Computed values

| formula | symmetry | case | method | remark | result |
|---|---|---|---|---|---|
| the gas-phase dissociative ionization e⁻ + N2O → N2 + O⁺ + 2 e⁻ | - | parent molecule: nitrous oxide | B2GP-PLYP-D3(BJ)//ωB97X-D3(BJ) | this method's mean absolute error is over its lab check's limit | 0 K thermochemical limit for the reaction 15.35 eV |
| Ga in place of one Mo atom 1.4 Å below the Mo(100) surface | - | - | RPBE on rescaled rev-vdW-DF2 geometries | the same calculation in rev-vdW-DF2 missed its lab check on pure metals | substitutional impurity formation energy (μ_Ga set by gaseous GaH₃ minus 3/2 H₂, μ_Mo by bulk solid Mo) -0.76 eV |
| gas-phase reaction [In(NEtMe)]2 → 2 In(NEtMe) | - | - | CCSD(T)//PBE0-D3(BJ) | not checked against measurements | Δ_dissH(298 K) 121.2 kJ/mol |
| AlPd | P2₁3 | Pdᵢ, lowest-energy non-dumbbell interstitial found, in an open site | PBEsol + dilute-defect thermodynamics with r2SCAN vibrations | not checked against measurements | log₁₀ of the thermal-equilibrium defect concentration per lattice site at 400 °C at exact stoichiometry -23.1; log10 of the equilibrium defect concentration per lattice site at 400 °C with 0.2 at.% excess Al -27.2; log10 of the equilibrium defect concentration per lattice site at 400 °C with 0.2 at.% excess Pd -18.9 |
| SiH₄ adsorbed on Br-terminated Si(100)-(2×1) with one Br per dimer atom | - | associative (non-dissociative) adsorption at 0.85 nm⁻² | CCSD(T)-corrected RPA+rSE//r2SCAN+rVV10 | not checked against measurements | binding energy to the surface (negative if bound) -0.16 eV |
| ZnGaInO₄ | P2/m | Zn_{In}, with an ordered cation distribution, In sublattice site surrounded by 6 O at 2.19 Å on average, net spin moment 1 μB when the charge is 0 and 0 μB when it is -1, in a metastable geometry when it is -1 | HSE06 + one-dimensional multiphonon theory | from an extrapolated curve; near or past the s-wave limit, so it only shows fast capture; such values missed their lab check badly, and real capture can be far faster | direct multiphonon hole capture cross-section at 300 K, charge state -1 1.4e-13 cm²; direct multiphonon hole capture cross-section at 150 K, charge state -1 3.1e-13 cm²; direct multiphonon hole capture cross-section at 450 K, charge state -1 8.2e-14 cm²; Cp (300 K, direct multiphonon capture, defect charge q = -1 before capture) 1.1e-06 cm³/s; thermal activation energy of σp near 300 K, hole capture by the defect in charge state -1 -0.03 eV |
| bare Ge(100), with buckled dimers (p(2×2)) | - | surface Ge atom (bonded to 3 Ge, and to O of the adsorbate; 3.3 Å below the adsorbate-free surface's top heavy atom) beside reacted O2 (split into 2 × O (on Ge)), coverage 0.78 per nm² | PBEsol ΔSCF on r2SCAN+rVV10 geometries | a 3p hole stands in for the 3d one; other products may be lower | BE(Ge 3d5/2) relative to E_vac of the surface prior to adsorption (single-line experimental calibration) 34.27 eV; germanium 3d5/2 core-electron binding energy shift (ΔCEBE) from the same level in the substrate 0.44 eV |
| Al₂Cu | I4/mcm | carbon trapped by the aluminum vacancy, C adjacent to 4 Al, including the cost of creating the vacancy, CH₄ as C source with H₂ as by-product, elemental reservoir for the removed Al | r2SCAN+rVV10 on rescaled r2SCAN geometries | not checked against measurements | heat of solution without zero-point correction 3.56 eV; E_sol incl. r2SCAN ZPE 3.00 eV |
| two-dimensional NbOCl₂ monolayer with the NbOI₂-type lattice | - | at +2% strain along the halogen-bridged axis with the other axis held, uniform polarization reversal at fixed lattice | HSE06 on r2SCAN+rVV10 geometries | not checked against measurements; not at this method's own saddle | switching barrier 38.77 meV per 8-atom cell |
| monoclinic (P21/c) Hf0.5Zr0.5O2 with Er on 6.25% of the cation sites and compensating vacancies on 1.56% of the O sites | - | clamped to the polar phase's (001) plane at -2% biaxial strain, in its own lowest orientation, one quasi-random Hf15Zr15Er2O63 cell | r2SCAN+rVV10 | - | density ρ 8.218 g/cm^3; effective polar phonon frequency 363 cm⁻¹ |
| a free-standing (011) film of 8 cation layers cut from polar orthorhombic (Pca21) Hf0.5Zr0.5O2 | - | polar axis c, Hf and Zr in alternate planes, with 1 × (O replaced by N on the positive face and H⁺ added on the negative face) per 37 Å² cell | r2SCAN+rVV10 | not checked against measurements | average bond length d_avg of O coordinated to 2 metal atoms at the surface with positive polarization charge 2.00 Å; mean Bader partial charge on oxygen atoms bridging 2 cations at the face toward which the polarization points -1.27 e; average bond length d_avg of O coordinated to 3 metal atoms at the surface with positive polarization charge 2.13 Å; mean Bader partial charge on oxygen atoms bridging 3 cations at the face toward which the polarization points -1.32 e |
| Ce-substituted Pbca Hf₀.₅Zr₀.₅O₂ (antipolar orthorhombic), Ce/(all cations) = 6.25% | - | fully relaxed, single Hf₁₅Zr₁₅Ce₂O₆₄ SQS | DFT-PBEsol | not checked against measurements | calculated VBM–CBM gap (counting any defect levels) 2.24 eV |
| amorphous oxide with a metal composition of In:Ga:Zn = 3:1:1 | - | In atom (bonded to 6 O; 3.38 Å from the defect) at an O vacancy holding two H (charge 0; as two H on metals; the missing O was bonded to 1 In and 3 Zn; nearest metals Zn at 1.9 Å, Zn at 2.1 Å, In at 2.1 Å, Zn at 2.8 Å and Zn at 3.3 Å) | DFT (r2SCAN) | such values missed their lab check, which had only other elements; a learned potential made the glass | ¹¹⁵In NQCC (C_Q) 173 MHz; EFG asymmetry parameter η 0.52 |
| clean TiN(100) slab | - | surface Ti atom (bonded to 5 N, and to O of the adsorbate; 0.1 Å below the adsorbate-free surface's top heavy atom; one of 4 alike) beside intact adsorbed W(CO)6, θ = 0.86 nm⁻² | r2SCAN on r2SCAN+rVV10 geometries | - | Bader effective charge of titanium in the ground state 1.87 e; Bader charge on core-ionised Ti, counting the hole's positive charge 1.50 e; initial-state ΔBE(Ti 2p3/2) range across like atoms (max − min) 0.07 eV |
| MgO | Fm3̄m | As_{O}, defect density 1e20 cm-3, +1 charge state, 2 unpaired spins, electron-phonon scattering not included | r2SCAN + T-matrix and Boltzmann transport | this method missed its lab check on dopants that give free carriers; the defect's scattering is probably a little low; leaves out scattering by the defect's spin or reorientation | κph at 300 K for a 20 nm phonon-boundary scattering length 14.2 W/m-K; κph at 300 K for a 100 nm phonon-boundary scattering length 20.5 W/m-K; κph at 300 K for a 1000 nm phonon-boundary scattering length 26.7 W/m-K |
| layered hexagonal (held flat) AlN with Ca on 8.33% of the cation sites and Zr on 8.33% of the cation sites | - | stress-free, one quasi-random Al40Ca4Zr4N48 cell | DFT (LDA) | not checked against measurements | a 3.366 Å; c-axis lattice parameter 4.253 Å |
| uncovered (110) face of tungsten | - | surface W atom (bonded to 10 W, and to 2 Si of the adsorbate; 0.1 Å above the adsorbate-free surface's top heavy atom) beside reacted Si2H6 (split into 2 × SiH3 (on W)), θ = 0.88 nm⁻² | r2SCAN ΔSCF on r2SCAN+rVV10 geometries | its lab check passed, but had no case like this; other products may be lower | EB(W 4f7/2) (EF = 0, calibrated to one experimental line) 31.10 eV; tungsten 4f7/2 core-electron binding energy shift (ΔCEBE) from the same level in the substrate -0.29 eV; W 4f7/2 BE shift from the substrate line (initial-state part only) -0.25 eV; final-state contribution to the W 4f7/2 core-level shift relative to the substrate peak -0.04 eV |
| gas-phase protolysis RhCp(CO)2 + HCOOH → Rh(HCOO)(CO)2 + CpH | - | - | r2SCAN-D4//ωB97X-D3(BJ) | the same calculation in ωB97M-V missed its lab check on transition metals' reaction enthalpies | ΔH of reaction at 298 K 62.5 kJ/mol |
| chlorine incorporated in place of oxygen in an amorphous In-Ga-O network (In-to-Ga ratio of 2 to 1) | - | site: O, original bond lengths: O–Ga 1.87 and 1.89 Å, O–In 2.41 and 2.47 Å | DD-PBE0 | a learned potential made the glass; not checked against measurements; one site in one model | trap depth Ec − Et (-/+) -0.37 eV |
| Ta(CO)₂* → Ta(CO)* + CO* on Si-terminated TaSi₂(101̄2) | - | - | rev-vdW-DF2 | the barrier may be too low, as DFT didn't follow the whole path | length of the breaking Ta-C bond in the transition state 2.83 Å; absolute value of the transition-state imaginary frequency, frozen slab 73 cm⁻¹; net QTAIM charge on the adsorbate in the transition state 0.04 e; zero-point energy contribution to the forward activation barrier -0.01 eV |
| zinc-blende InP | F-43m | interstitial O, in the growth that favours it most, with chemical potentials relative to the elements of -3.27 eV for O | r2SCAN+rVV10 with HSE06 band edges | a lower state may be missing; not checked against measurements | ΔEf(q = 0) with the Fermi energy at the VBM 1.99 eV; ΔEf(q = -2) with the Fermi energy at the VBM 5.32 eV; defect formation energy at mid-gap 1.99 eV |
| gaseous Al(NMe2)3 | - | name: tris(dimethylamido)aluminium | ωB97X-D3(BJ) | - | center–ligand internuclear distance R(Al–N) 1.778 Å; θ_N-Al-N 120 degrees |
| CH₃OH* + O* → CH₃O* + OH* on Ru(0001) | - | - | rev-vdW-DF2 | not checked against measurements | reaction energy with each species adsorbed separately 0.04 eV |
| amorphous oxide with a metal composition of In:Ga:Zn = 3:1:2 | - | 11 O atoms (those within 4 Å of the defect) at an O vacancy (charge 0; the missing O was bonded to 1 In, 1 Ga and 2 Zn; nearest metals In at 1.4 Å, Zn at 1.8 Å, Zn at 2.6 Å, Ga at 3.0 Å and Ga at 3.6 Å) | DFT (r2SCAN) | not checked against measurements; a learned potential made the glass | mean initial-state ΔEB(O 1s) relative to the same atoms with no defect -0.13 eV |
| Al₂SrSi₂ | P3̄m1 | r2SCAN-relaxed structure | DFT (r2SCAN) | - | mean Fermi velocity vF 4.11 ×10⁵ m/s |
| amorphous oxide with a metal composition of In:Ga:Zn = 1:2:1 | - | O atom (bonded to 1 In and 2 Ga; 3.52 Å from the defect) at an O vacancy (charge +2; the missing O was bonded to 1 Ga and 3 Zn; nearest metals Zn at 2.2 Å, Zn at 2.4 Å, Ga at 2.7 Å, Zn at 2.9 Å and In at 3.5 Å) | HSE06 on r2SCAN geometries | such values missed their lab check; a learned potential made the glass | ¹⁷O NMR quadrupolar coupling parameter C_Q 4.84 MHz |
| interstitial Mo inside the layer in free-standing monolayer MoS2 (2H) under 2% biaxial tension | - | - | hybrid DFT (HSE06) | - | equilibrium charge state at midgap 0.00 e; maximum stable defect charge q_max 1 e; most negative stable charge state 0.00 e |
| monoclinic HfO₂ | - | nearest-neighbor Si_{Hf}–Oᵢ pair, lowest formation energy configuration for each q | hybrid DFT (HSE06) | not checked against measurements | trace of the relaxation volume tensor for q = +1, EF at the VBM 0.2 Å³; defect relaxation volume in charge state +1 at EF = E_CBM 0.3 Å³ |
| the aqueous equilibrium [WO2(OH)(H2O)3]⁺ ⇌ [WO2(OH)2(H2O)2] + H⁺ | - | - | PBE0-D3(BJ)/SMD//B3LYP-D4 with 12 explicit outer waters | the same calculation in ωB97M-V/SMD missed its lab check; the method's mean absolute error on like measurements is 2.2 log units | ionisation constant pKa at 25 °C 1.1 |
| amorphous oxide with a metal composition of In:Ga:Zn = 1:3:2 | - | Ga atom (bonded to 4 O at 1.82 to 1.85 Å), sample 2, generated by quenching, no defect introduced | r2SCAN with semicore states | such values missed their lab check; a learned potential made the glass | ⁷¹Ga C_Q -13.1 MHz |
| S–Ar pair (neutral atoms, isolated) | - | lowest state found, E(AB) − E(A) − E(B) | scalar-relativistic MP2 | not checked against measurements | pair potential V(r) at r = 0.3 Å 2559.1 eV; pair potential V(r) at r = 0.35 Å 1819.8 eV; pair potential V(r) at r = 0.4 Å 1289.7 eV; pair potential V(r) at r = 0.45 Å 939.0 eV; pair potential V(r) at r = 0.5 Å 704.2 eV; pair potential V(r) at r = 0.6 Å 428.2 eV |
| Cu | Fm3̄m | step edge parallel to [011] between (100) terraces, obtained from the unreconstructed stepped (5 1̄ 1) surface with single-layer steps and 6.3 Å terraces | RPBE on rescaled PBEsol geometries | rough, as it depends on the slab's thickness; such dipoles came out smaller than the few measured ones | step-edge dipole p_step per unit cell along the step (positive if the work function drops) 0.023 D |